Calculations on AgAlSiTe₄(1 0 0) surface in I4̄ (slab: large) with the study of adsorption in HSE06 (starting from r²SCAN+rVV10's structures) (remark: at this coverage) yield an E_ads(H) from HSE06 of -1.03 eV.
With r²SCAN, we obtain for TaO₂I in Cmcm a shear modulus of 33 GPa and a Young's modulus of 81 GPa.
With r²SCAN+rVV10, we obtain for SrZnTe₂ in Pnma a bulk modulus B of 35 GPa.
Calculations on B₇N₅ in C2/m with HISS yield a HISS-predicted energy gap of 1.60 eV and a calculated HISS minimum direct gap minus fundamental gap of 0.11 eV.
Calculations on ScAuGe(3 1 1) surface in F4̄3m with r²SCAN (remark: may be polar) yield a surface formation energy of 1.53 J m-2.
With r²SCAN, we obtain for ordered Ge₀.₅Si₀.₅(101̄7) surface in R3̄m (remark: may be polar) a surface formation energy of 1.35 J m-2.
Calculations on YMn7Co16Al8 in Fm-3m with r²SCAN yield a V/N of 12.0 Å³/atom.
With the study of doping limits (r²SCAN, against HSE06's band edges), we obtain for cubic Bi₂Sn₂O₇ an E_C − E_F at the n-type doping limit of 1.05 eV.
With HSE, we obtain for Mg₁₀Ni₃O₁₆ in C2/m a V/N of 9.8 Å³/atom.
Calculations on CeMn₂₆Co₂₇ in Pm3̄m with r²SCAN yield a bulk modulus B of 195 GPa.
Calculations on Bi₇Ni₄AsO₂₄ in Cmme with r²SCAN+U (remark: the magnetic order is undecided) yield a net magnetic moment μ of 0.00 Bohr magnetons per atom.
With GGA-PBEsol, we obtain for CsNi₁₆Al₁₀Te₂ in P4/mmm a net magnetic moment μ of 0.00 Bohr magnetons per atom.
With r²SCAN+rVV10, we obtain for Ti₂PTe₂ in P6₃/mmc a ρ_calc of 5.71 g/cm^3, a signed distance to the hull of all other phases (positive above) of 58 meV atom⁻¹, a cohesive energy of 4.66 eV atom⁻¹ and a total density of states (TDOS) at E_F of 0.49 per eV per atom.
Calculations on LaTeF in P63/mmc with HSE yield a calculated E_g^dir of 1.62 eV and a calculated fundamental gap including spin–orbit effects of 1.32 eV.
With r²SCAN+rVV10, we obtain for Cs2C14Te3 in P-1 a formation energy of -0.19 eV atom⁻¹.
With HSE, we obtain for Cu₁₂Zn₆Ge₅PoSe₂₄ in C2 a net magnetic moment μ of 0.00 Bohr magnetons per atom.
With r²SCAN, we obtain for the (010) surface of Ta2FeOsAl2 in Cmcm an E_vac − E_F of 4.55 eV.
Calculations on Ag₈Ta₇TeF₄₈ in Amm2 with r²SCAN yield a ρ_calc of 5.57 g/cm^3, a signed distance to the hull of all other phases (positive above) of 15 meV atom⁻¹ and a cohesive energy of 4.72 eV atom⁻¹.
With r²SCAN, we obtain for Sc3In2B4 in P-3m1 a net magnetic moment μ of 0.00 Bohr magnetons per atom.
With r²SCAN+DMFT at 600 K, we obtain for cubic perovskite BaNbO3 in Pm-3m (double counting: following, kelvin: 600) a magnetic-ion share of the DMFT DOS at the gap edge where that share is smaller (0 if gapless or if a wide band sets the gap) of 0.00 %.
With r²SCAN, under hydrostatic pressure, we obtain for Li₁₁Mg₆Al₁₅As₄Se₈S₂₀ in P4̄2m a B (hydrostatic compression) of 51 GPa.
With r²SCAN, we obtain for Ce2ZrO6 in Ccce a net magnetic moment μ of 0.00 Bohr magnetons per atom.
Calculations on Pd₃Au₃Zn₂Al₄(1 0 0) surface in P4/mmm (slab: large) with BEEF-vdW, on RPBE's structures yield a H adsorption energy (BEEF-vdW) of 0.31 eV, a BEEF-vdW-computed energy of adsorption for CO of -0.63 eV and a ΔΔE_ads(H − CO) from DFT with BEEF-vdW of 0.94 eV.
Calculations on TaWN₂ in R3̄m with r²SCAN yield a ρ_calc of 13.57 g/cm^3, a signed distance to the hull of all other phases (positive above) of 228 meV atom⁻¹, a cohesive energy of 7.08 eV atom⁻¹ and a total density of states (TDOS) at E_F of 0.39 per eV per atom.
Calculations on LuCdAsSe in P3m1 with DD-r²SCANH with spin-orbit coupling yield a calculated E_gap of 1.78 eV.
Calculations on ZnWN₂ in P6₃mc with r²SCAN yield a V/N of 10.5 Å³/atom.
With HSE, we obtain for Si₃(BO₃)₄ in I4̄3d a calculated E_gap of 7.99 eV.
With r²SCAN, we obtain for KB₄CN₃ in P6̄m2 a ρ_calc of 1.87 g/cm^3, a signed distance to the hull of all other phases (positive above) of 21 meV atom⁻¹ and a cohesive energy of 6.29 eV atom⁻¹.
Calculations on HgZn₂Se₃ in Cc with the study of doping limits (r²SCAN+rVV10, against HSE06's band edges) yield an E_C − E_F at the n-type doping limit of -0.10 eV and a p-type doping limit relative to the valence band maximum of -0.30 eV.
With HSE, we obtain for AgGaSi₃H₂Br₃ in C2/m (carriers: holes) (remark: or more) a HSE06-calculated hole mass m_h along the highest-mass direction of 50 m_0.
Calculations on BiGaTeO₆ in P3̄1c with r²SCAN yield a ρ_calc of 7.21 g/cm^3, a signed distance to the hull of all other phases (positive above) of -19 meV atom⁻¹ and a cohesive energy of 4.20 eV atom⁻¹.
With r²SCAN, we obtain for Zr₃PdBi₇ in Pnma a V/N of 26.0 Å³/atom.